DFT results

crystal  case  functional  remark  result
gas-phase reaction Rh(Me-amd)(CO)2 → Rh(CO)2 + Me-amd  Me-amd: N,N'-dimethylacetamidinate  optB88-vdW//PBE0-D3(BJ)  not checked against measurements  enthalpy of reaction at 298 K 368.7 kJ/mol
gas-phase reaction SeH(SH) → Se + H2S  -  ωB97M-V//PBE0-D3(BJ)  not checked against measurements  enthalpy of reaction at 298 K 162.7 kJ/mol; reaction Gibbs free energy at 298 K and 1 bar 131 kJ/mol; reaction Gibbs free energy at 500 K and 1 bar 110 kJ/mol; reaction Gibbs free energy at 700 K and 1 bar 88 kJ/mol